Calculated properties

MACE-MPA-0 (machine-learned potential) gives intermetallic WPd8 [I4/mmm] (lattice fixed to that of WRu8) a G_VRH of 93.15 GPa, a Hill-averaged Young's modulus of 251.1 GPa, an elastic stiffness constant C11 of 426.0 GPa, an elastic stiffness constant C12 of 154.4 GPa, an elastic stiffness constant C13 of 243.5 GPa and an elastic stiffness constant C33 of 343.3 GPa. PET-OMat-S (machine-learned potential) predicts that intermetallic Rh2CoNiAl4 [P4mm] has a G_VRH of 87.69 GPa, a Hill-averaged Young's modulus of 225.5 GPa, an elastic stiffness constant C11 of 254.8 GPa, an elastic stiffness constant C12 of 132.1 GPa, an elastic stiffness constant C13 of 137.9 GPa and an elastic stiffness constant C33 of 252.8 GPa. SevenNet-l3i5 (machine-learned potential) gives LuBiO2 [R-3m] a G_VRH of 34.03 GPa, a Hill-averaged Young's modulus of 92.21 GPa, an elastic stiffness constant C11 of 178.3 GPa, an elastic stiffness constant C12 of 77.76 GPa, an elastic stiffness constant C13 of 46.42 GPa and an elastic stiffness constant C33 of 259.7 GPa. PET-OMat-S (machine-learned potential) gives intermetallic Ti2Ag5 [I4/mmm] a G_VRH of 27.20 GPa, a Hill-averaged Young's modulus of 74.23 GPa, an elastic stiffness constant C11 of 147.5 GPa, an elastic stiffness constant C12 of 40.19 GPa, an elastic stiffness constant C13 of 85.59 GPa and an elastic stiffness constant C33 of 103.2 GPa. SevenNet-0 (machine-learned potential) gives intermetallic YAg5 [C2/m] a G_VRH of 17.54 GPa, a Hill-averaged Young's modulus of 48.70 GPa, a polycrystalline Poisson's ratio ν (Hill average) of 0.388, a polycrystalline longitudinal sound velocity of 3.325 km s⁻¹, a transverse sound velocity vt of the polycrystalline aggregate of 1.421 km s⁻¹ and a θD^el of 176.1 K. EAM (force field) gives intermetallic Fe4NiAl5 [P4/mmm] a G_VRH of 37.02 GPa, a Hill-averaged Young's modulus of 96.61 GPa, an elastic stiffness constant C11 of 104.3 GPa, an elastic stiffness constant C12 of 72.09 GPa, an elastic stiffness constant C13 of 71.86 GPa and an elastic stiffness constant C33 of 103.0 GPa. r2SCAN predicts that intermetallic Fe7Mn3PdNi3 [P4mm] (remark: doubtful) has a G_VRH of 74.38 GPa, a Hill-averaged Young's modulus of 191.7 GPa, an elastic stiffness constant C11 of 286.8 GPa, an elastic stiffness constant C12 of 45.52 GPa, an elastic stiffness constant C13 of 124.5 GPa and an elastic stiffness constant C33 of 199.0 GPa. MACE-MPA-0 (machine-learned potential) predicts that intermetallic Co7CuNi2 [P3m1] has a G_VRH of 88.20 GPa, a Hill-averaged Young's modulus of 229.7 GPa, an elastic stiffness constant C11 of 329.4 GPa, an elastic stiffness constant C12 of 152.9 GPa, an elastic stiffness constant C13 of 102.8 GPa and an elastic stiffness constant C33 of 366.8 GPa.